r2SCAN gives garnet-type Na3Sc2V3O12 an energy separation between the two highest valence bands of 0.00 eV.
r2SCAN+rVV10 gives C25H35NO4 (P1, no. 1) an energy separation between the two highest valence bands of 0.85 eV.
r2SCAN+rVV10 predicts that arsenic(III) selenide (R-3m, no. 166) has an energy separation between the two highest valence bands of 0.30 eV.
r2SCAN predicts that O5 S1 Sn1 (C2/c, no. 15) has an energy separation between the two highest valence bands of 0.14 eV.
r2SCAN gives F6 Ga1 Y1 (Fm-3m, no. 225) an energy separation between the two highest valence bands of 0.00 eV.
r2SCAN gives Li6NBrCl2 (C2/m) an energy separation between the two highest valence bands of 0.01 eV.
r2SCAN+rVV10 predicts that As1 Ba2 In1 Te5 (Cmc2_1, no. 36) has an energy separation between the two highest valence bands of 0.18 eV.
r2SCAN predicts that lithium hydrazinium fluoroberyllate (Pna2_1, no. 33) has an energy separation between the two highest valence bands of 0.00 eV.
r2SCAN+rVV10 gives C16H16N4O4 (P-1, no. 2) an energy separation between the two highest valence bands of 0.01 eV.
r2SCAN predicts that sodium hexafluoroniobate (R-3, no. 148) has an energy separation between the two highest valence bands of 0.00 eV.
r2SCAN+rVV10 predicts that CaBr2·6H2O (P321, no. 150) has an energy separation between the two highest valence bands of 0.00 eV.
r2SCAN+rVV10 predicts that Hf1 Li1 Rb1 Se3 (Cmcm, no. 63) has an energy separation between the two highest valence bands of 0.10 eV.
r2SCAN gives Na2In2(HPO4)4·H2O (P-1, no. 2) an energy separation between the two highest valence bands of 0.06 eV.
r2SCAN+rVV10 gives ordered BaTe0.5Se0.5 (P4/mmm, no. 123) an energy separation between the two highest valence bands of 0.00 eV.
r2SCAN+rVV10 predicts that Cd1 P1 Rb1 (P6_3/mmc, no. 194) has an energy separation between the two highest valence bands of 0.00 eV.
r2SCAN gives Be2 F8 Rb3 Tl1 (P-3m1, no. 164) an energy separation between the two highest valence bands of 0.93 eV.